Calculated properties

Q: What does HSE06 on r²SCAN geometries give for a Ga atom (bonded to 5 O; 3.85 Å from the defect) at interstitial H (charge -1; as a hydroxyl; nearest metals Ga at 2.5 Å, Ga at 2.5 Å, Zn at 2.6 Å, Zn at 2.7 Å and Ga at 3.1 Å) in a-Ga-Zn-O (cation ratio Ga:Zn = 2:1) (remark: such values missed their lab check; a learned potential made the glass; metals trap two of the electrons, and in HSE06 such forms are almost never as stable as charge +1; includes a lasting rearrangement of the glass)?
A: The quadrupole coupling C_Q of ⁷¹Ga is 15.1 MHz.

Q: What does optB88-vdW//rev-vdW-DF2 give for Mo(CO)4(a) → Mo(CO)3(a) + CO(a) on the molybdenum (111) surface (remark: this method puts whole depositions too far uphill)?
A: The reaction energy (each species adsorbed separately) is -0.22 eV.

Task: estimate the DFT (r2SCAN) result for a vacancy of O next to a vacancy of O in ZrSiO4 in I41/amd (in its lowest form at each charge) (remark: its two charges lie on unlike sites or axes; not checked against measurements).
Answer: transition level above valence band (+4/+1) 2.49 eV, pressure coefficient of the transition level's height above the valence band (+4/+1) -17 meV/GPa and pressure coefficient of the transition level's depth below the conduction band (+4/+1) 44 meV/GPa

Task: estimate the LDA on r²SCAN geometries result for the three-layer twin on (111) in Pt in No. 225 (both faces together) (remark: not checked against measurements).
Answer: fault energy 323 mJ/m²